First-principles data

ScAu2 (I4/mmm), geometry optimized at the r²SCAN level / HSE / average carrier speed at the Fermi level: 8.20 ×10⁵ m/s
TiF4 adsorbed on the Ti-precovered Si-terminated C54-TiSi2(111) surface (17.6 Ti/nm²), slab area 1.36 × 10⁻¹⁴ cm² per cell / optB88-vdW//rev-vdW-DF2 (remark: the same calculation in rev-vdW-DF2 missed its lab check on clean surfaces; the program warned about an electronic state; it binds differently on the clean surface) / change in E_ads with respect to the pristine surface (positive = less strongly bound): -4.42 eV
pristine Mo(110) against a methylated amorphous SiO2 model of SiOCH bearing 2.8 Si-CH3 and 1.4 OH groups per nm², initial uptake of bis(ethylcyclopentadienyl)ruthenium after the inhibitor ethanol (100 Pa; a full layer wherever it stays), P_prec = 10 Pa / transition-state theory on optB88-vdW//r2SCAN+rVV10 (no better than guessing on published processes) (remark: r2SCAN+rVV10 missed its lab check on sticking probabilities; first steps on ideal surfaces, not a film's selectivity; one patch of a glass that a learned potential made; the limits are for a further step that takes 1 s or no time; the slab may have a lower form; this approach missed its lab check on selectivity; uptake on Mo(110) is rough; uptake on SiOCH is rough) / lower limit of log10 of the uptake-rate ratio Mo(110)/SiOCH at 150 °C: 3.5 / upper limit of log10 of the uptake rate on Mo(110) over that on SiOCH at 150 °C: 7.2
gas-phase dissociative ionization e⁻ + PhEt → C8H9 (SMILES C[CH]c1ccccc1) + H⁺ + 2 e⁻, parent molecule: ethylbenzene / PBE0-D3(BJ)//ωB97X-D3(BJ) / thermochemical reaction threshold ΔE(0 K): 17.15 eV
the reaction 3 Mo(CO)6(g) + 2 SiHCl3(g) → Mo3Si(s) + SiCl4(g) + 18 CO(g) + 2 HCl(g) / optB88-vdW//rev-vdW-DF2 (remark: this method missed its lab check, putting depositions too far uphill) / reaction energy from total electronic energies: 15.73 eV / reaction free energy at 200 °C with each gas at 1 bar: 3.94 eV / reaction free energy at 300 °C with each gas at 1 bar: 1.70 eV / reaction free energy at 400 °C with each gas at 1 bar: -0.51 eV
monoclinic HfO2 (P21/c), arsenic-on-oxygen substitution, 4-coordinate O site, mean O–Hf bond length 2.20 Å, spin-only moments 0 μB (charge +3) and 1 μB (charge +2), charge +2 in a higher-lying local minimum / HISS (remark: it has rearranged away from the named sites; one charge is never the lowest (negative U); the host also self-traps holes; such values missed their lab check) / emission FWHM at 0 K for hole capture in charge state +2: 0.58 eV
free-standing (101) slab of polar orthorhombic (Pca21) ZrO2 with 4 cation layers, polar along c, both faces bare / r2SCAN+rVV10 (remark: not checked against measurements) / average M–O_2c bond length on the negative polar face: 2.00 Å / average Bader charge of O bonded to 2 cations at the negative polar face: -1.25 e / average M–O_3c bond length on the negative polar face: 2.13 Å / average Bader charge of O bonded to 3 cations at the negative polar face: -1.31 e
Gd,Ga-codoped polar orthorhombic (Pca2_1) Hf0.5Zr0.5O2 with Gd on 3.12% and Ga on 3.12% of the cation sites and compensating vacancies on 1.56% of the O sites, σ = 0, single SQS configuration, Hf15Zr15GdGaO63 / HSE / orientationally averaged static dielectric constant, clamped cell: 23.6 / static relative permittivity εr along the long axis a at constant strain: 20.0 / ε22^S (static): 24.6 / static dielectric tensor component ε33 at fixed strain, with 3 along the polar axis c: 26.1
3C-SiC, V_Si, BTE-RTA, T = 300 K, q = +2, n_def = 1e20 cm⁻³, carrier-phonon scattering not included / r2SCAN + T-matrix and Boltzmann transport (remark: this method missed its lab check on dopants that give free carriers; the defect's scattering is probably a little low; may not be converged in the phonon mesh; the change in the bonds probably reaches beyond the atoms calculated; rough, as its electronic state depends on the k-points; a lower structure may have been missed; this charge state may not be the stable one) / frequency below which phonons carry 50% of the heat: 1.9 THz / phonon mean free path (MFP) at which cumulative κ reaches 50% of the total: 2500 nm
amorphous InGaZnO4 (cooled at 3 K/ps), H atom (of a hydroxyl; nearest O at 0.984 and 1.66 Å; its O has Zn at 1.95 Å (which has 4 O), In at 2.17 Å (4 O)) at interstitial H (charge -1; as a hydroxyl; nearest metals Ga at 2.5 Å, Zn at 2.5 Å, In at 2.6 Å, In at 2.6 Å and Zn at 3.3 Å) / r²SCAN (remark: such values missed their lab check, which had only other elements; a learned potential made the glass; it may ionize in a larger cell; metals trap two of the electrons, and in HSE06 such forms are almost never as stable as charge +1) / ²H quadrupolar coupling constant (C_Q): 0.228 MHz / EFG tensor asymmetry: 0.04
the gas-phase protolysis Rh(CH2CHCH2)(CO)2 + HCOOH → Rh(HCOO)(CO)2 + CH3CHCH2 / PW6B95-D3(BJ)//ωB97X-D3(BJ) (remark: the same calculation in ωB97M-V missed its lab check on transition metals' reaction enthalpies) / heat of reaction ΔH at 298 K: -3.1 kJ mol⁻¹
Ta at the (10-13)[1-210] symmetric tilt boundary in hexagonal close-packed Ru, solute in place of Ru, solute density per area 4.5 nm⁻² / r²SCAN / minimum Ta–Ta separation: 2.70 Å / shortest Ta-Ru contact: 2.75 Å / Ta solute Bader net charge: 1.14 e / extra boundary-normal displacement of the grains compared with the clean boundary (positive = expansion): 0.10 Å
amorphous SiO2 surface bearing 4.1 OH groups per nm², reaction O-[C4H12NSi]* + Ru(dmpd)2 → O-Ru(dmpd)* + [C4H12NSi]dmpd (Ru(dmpd)2 = bis(2,4-dimethylpentadienyl)ruthenium) at a full inhibitor layer of bis(dimethylamino)dimethylsilane (bound by SiMe2(NMe2)2 + H* → SiC4H12N* + C2H7N; 2.1 per nm²), less one molecule per cell,, in-plane cell area 1.45 nm², pressure of the gas 10 Pa / transition-state theory on rev-vdW-DF2//r2SCAN+rVV10 (remark: not checked against measurements; from a constrained structure, not a true saddle; one patch of a glass that a learned potential made; the final products' energy is unknown; the reference layer relaxed to a lower form; the slab has a lower form; with estimated vibrations) / log10 of the net rate per site in s⁻¹ at 150 °C, ignoring competing reactions: -49.5 / log10 of the net rate per site in s⁻¹ at 250 °C, ignoring competing reactions: -40.3 / log10 of the net rate per site in s⁻¹ at 350 °C, ignoring competing reactions: -34.0
gas-phase dissociation RuCpH(CO)⁺ → RuCp(CO)⁺ + H / ωB97M-V//ωB97X-D3(BJ) (remark: not checked against measurements) / D(0 K): 2.13 eV
α-AlF3 (01-12) surface with one additional AlF3 unit on it, ligand transfer F* + GaCl3 → Cl* + GaFCl2, which hands Cl to the added Al atom (originally bonded to 5 F), periodic surface cell, 1.92 nm² in area / HSE06-D3(BJ)//r2SCAN+rVV10 (remark: r2SCAN+rVV10 missed its lab check on barriers; a higher saddle may lie on the way; a lower path may exist; the barrier may be largely the molecule's release from another site) / intrinsic activation energy (relative to the adsorbed reactant): 2.00 eV / energy of the TS referenced to the separated reactants: 0.11 eV / reverse activation barrier relative to the adsorbed products: 0.99 eV / overall activation energy with desorption included, taken as the largest climb from any state to a later one: 2.53 eV
LuPtP (P-6m2), geometry optimized at the r²SCAN level / r²SCAN (remark: the lattice has imaginary phonons at 295 K in one or more functionals) / ρ₀λ product along a (constant mean free path approximation): 17.7 ×10⁻¹⁶ Ω m² / (ρ₀λ)_c, constant mean free path: 14.2 ×10⁻¹⁶ Ω m² / ρλ product (constant mean free path, from the direction-averaged conductivity): 16.4 ×10⁻¹⁶ Ω m²